Task: estimate the DD-r2SCAN result for a boron-for-carbon substitution neighboring a gallium-for-silicon substitution in 4H-SiC (ground-state configuration in each charge state) (remark: not checked against measurements).
Answer: Ω_rel at q = 0 8.9 Å^3, biaxial strain coefficient of the formation energy, (001) plane, tensile strain positive, charge state q = 0 -187 meV/%, lowest slope of formation energy vs. tensile strain among defect orientations, uniaxial stress along [100], charge 0 -150 meV/% and strain derivative of the defect formation energy for uniaxial stress along [100] (tensile strain positive), charge state 0, maximum over defect orientations -37 meV/%